DFT results

Compound, Symmetry, Method, Result
Zn5In, "C2/m, #12", r2SCAN meta-GGA, "electrons per atom (filled shells, Zn 3d) 10; band centre from the Fermi level (filled shells, Zn 3d) -7.79 eV; electrons per atom (filled shells, In 5s) 1.3; band centre from the Fermi level (filled shells, In 5s) -6.03 eV; electrons per atom (filled shells, In 5p) 2.8; band centre from the Fermi level (filled shells, In 5p) -3.84 eV"
AgGaI3Br, "P1, #1", r2SCAN+rVV10, "electrons per atom (filled shells, Ag 4d) 9.9; band centre from the valence band top (filled shells, Ag 4d) -2.46 eV; electrons per atom (filled shells, Ga 4s) 1.1; band centre from the valence band top (filled shells, Ga 4s) -7.09 eV; electrons per atom (filled shells, Ga 4p) 1.8; electrons per atom (filled shells, I 5p) 5.2"
NbVPd6, "P4/mmm, #123", r2SCAN meta-GGA, "electrons per atom (filled shells, Nb 4d) 3.9; band centre from the Fermi level (filled shells, Nb 4d) -3.43 eV; electrons per atom (filled shells, V 3d) 3.6; band centre from the Fermi level (filled shells, V 3d) -1.73 eV; electrons per atom (filled shells, Pd 4d) 9.3; band centre from the Fermi level (filled shells, Pd 4d) -3.43 eV"
PaOSeI, "R3m, #160", r2SCAN+rVV10, "electrons per atom (filled shells, Se 4p) 4.2; band centre from the valence band top (filled shells, Se 4p) -1.86 eV; electrons per atom (filled shells, I 5p) 5.0; band centre from the valence band top (filled shells, I 5p) -2.19 eV"